Computed values

wurtzite GaN [P63mc], Cd on Ga's site next to interstitial Li, charge +1, spin 1/2, about Cs symmetry, nucleus: N with 3 Ga at 1.94 to 1.95 Å and 1 Cd at 2.19 Å, with the most spin by HSE06 => isotropic hyperfine parameter A$_{iso}$ of ¹⁴N 18.0 MHz, nitrogen-14 anisotropic hyperfine parameter (A∥ − a)/2 23.5 MHz, ¹⁴N quadrupole coupling constant e²qQ/h 3.32 MHz, η$_Q$ 0.04, spin density integrated over the atom's Voronoi cell 0.483 electrons, spin-up minus spin-down s occupation in the atom's PAW sphere 0.013 electrons
BN [F-43m], Mg on B's site, charge 0, spin 1/2, about C3v symmetry, nucleus: N with 4 B at 1.56 to 1.57 Å, 2.34 Å from the atom with the most spin, mean of 3 alike by r²SCAN on HSE06 geometries (remark: in a test radical the isotropic part was over 25% off the all-electron value) => isotropic hyperfine parameter A$_{iso}$ of ¹⁴N 5.74 MHz, nitrogen-14 anisotropic hyperfine parameter (A∥ − a)/2 3.72 MHz
wurtzite AlN [P63mc], W on Al's site, charge +2, spin 1/2, about Cs symmetry, nucleus: N with 1 W at 1.96 Å and 3 Al at 1.96 Å, 1.96 Å from the atom with the most spin by DD-PBE0 on HSE06 geometries => isotropic hyperfine parameter A$_{iso}$ of ¹⁴N -2.48 MHz, nitrogen-14 anisotropic hyperfine parameter (A∥ − a)/2 3.32 MHz, ¹⁴N quadrupole coupling constant e²qQ/h -0.82 MHz, spin density integrated over the atom's Voronoi cell 0.064 electrons
β-trisilicon tetranitride, substitutional Hf impurity at the Si site neighboring a N-site vacancy ($\mathrm{Hf_{Si}}$–$\mathrm{V_{N}}$), charge 0, spin 1/2, on the N site with 3 Si at a mean 1.73 Å, about Cs symmetry, nucleus: N with 3 Si at 1.72 to 1.75 Å, 3.52 Å from the atom with the most spin, mean of 2 alike by DD-PBE0 on HSE06 geometries => isotropic hyperfine parameter A$_{iso}$ of ¹⁴N 11.9 MHz, nitrogen-14 anisotropic hyperfine parameter (A∥ − a)/2 2.18 MHz, ¹⁴N quadrupole coupling constant e²qQ/h -2.25 MHz, spin density integrated over the atom's Voronoi cell 0.042 electrons